Calculated properties

With HSE12, we obtain for InZnY2 (space group Fm-3m) a calculated band gap of 0.00 eV.

Calculations on SnSc4AsTe2 (space group P2/m) with DFT (r2SCAN) yield a calculated band gap of 0.00 eV.

With DFT (r2SCAN), we obtain for MoPb3O6 (space group C2/m) (fixed Ca3MoO6 cell) a calculated band gap of 0.18 eV.

Calculations on Pd3Pb2O5 (space group Cmmm) (external pressure of 15 GPa) with DFT (PBEsol) yield a calculated band gap of 0.00 eV.

Calculations on C4S6 (space group P21/c) ((010) biaxial strain, ε_∥ = -3%, ε_⊥ = 0) with rVV10 yield a calculated band gap of 1.47 eV.

With hybrid DFT (HSE06), we obtain for Sn2Cs2O5 (space group C2/m) a calculated band gap of 3.06 eV.

With hybrid DFT (HSE06), we obtain for Co6WTa (space group Pmm2) ((001) biaxial strain, ε_∥ = +2%, ε_⊥ = 0) a calculated band gap of 0.00 eV.

Calculations on ZnHg2MgTe4 (space group Pmm2) (ε_[001] = -3%, uniaxial) with DFT (PBEsol) yield a calculated band gap of 0.37 eV.